DFT results

Crystal & Functional & Remark & Work of separation [J/m²] \\
\hline
P6/mmm TaB2(10-11) on Fm-3m MgO(100) & r²SCAN+rVV10 & this method failed a lab check: work of separation & 0.964 \\